First-principles data

## interstitial Ru in amorphous AlN, q = +1, mean over supercells
DFT (r2SCAN) results
remark: a learned potential made the glass
Bader charge of Ru (at the start of migration): -0.06 e
net spin moment (at the start of migration): 1.7 μB
distance from Ru to its nearest atom (at the start of migration): 1.97 Å
strain energy of the glass (at the start of migration): 2.96 eV

## Ru(0001) slab with an ordered (2×2) overlayer of O adatoms in threefold hcp positions (¼ monolayer), surface Ru atom (bonded to O and 9 Ru, and to Zr of the adsorbate; 1.2 Å below the adsorbate-free surface's top heavy atom) beside intact adsorbed ZrCl4, adsorbed at an areal density of 0.99/nm²
r²SCAN on r²SCAN+rVV10 geometries results
Bader charge of Ru (ground state): -0.04 e
Bader charge of Ru (with the core hole, counting its charge): -0.32 e

## sp²-bonded amorphous BN with a single Ru interstitial, q = +1, mean over supercells
DFT (r2SCAN) results
remark: the glass is a bond-switching model
Bader charge of Ru (at the start of migration): 0.64 e
net spin moment (at the start of migration): 1 μB
distance from Ru to its nearest atom (at the start of migration): 2.06 Å
strain energy of the glass (at the start of migration): -2.42 eV

## bare (110) face of RuAl, surface Ru atom (bonded to 6 Al and 4 Ru, and to O of the adsorbate; level with the adsorbate-free surface's top heavy atom) beside intact adsorbed Si(OEt)4, adsorbed at an areal density of 1.00/nm²
r²SCAN on r²SCAN+rVV10 geometries results
remark: at best metastable, as a reacted form is lower
Bader charge of Ru (ground state): -1.54 e
Bader charge of Ru (with the core hole, counting its charge): -1.41 e